DFT results

TaMn2B4 in Immm was studied in DFT (r2SCAN), where its shear modulus equals 217 GPa and its Young's modulus equals 510 GPa.
Within DFT (r2SCAN), trigonal Bi4As2Se3 in P-3m1, no. 164 is found to have a shear modulus of 20 GPa and a Young's modulus of 50 GPa.